| Crystal | System | Method | Remark | D_0 [eV] |
|---|---|---|---|---|
| gas-phase dissociation Si(NMe2)3(NEtMe) → Si(NMe2)2(NEtMe) + NMe2 | - | ωB97M-V//ωB97X-D3(BJ) | not checked against measurements | 4.34 |
| gas-phase dissociation SnH2(thf) → SnH(thf) + H | thf: tetrahydrofuran | r2SCAN-D4//ωB97X-D3(BJ) | not checked against measurements | 2.69 |
| gas-phase dissociation GaMe3(OMe2) → GaMe3 + Me2O | - | r2SCAN-D4//ωB97X-D3(BJ) | not checked against measurements | 0.54 |
| the gas-phase dissociation Ru(C4H6)(CO)2 → Ru(CO)2 + 1,3-C4H6 | ligand: butadiene | B2GP-PLYP-D3(BJ)//ωB97X-D3(BJ) | not checked against measurements | 2.79 |